First-principles data

Calculations on tetragonal AgPtSb2Yb2 in P-4m2 with rMS-RPBEl yield an enthalpy of mixing ΔH_mix from the F-43m end members YbPtSb and YbAgSb of 6.305 meV atom⁻¹.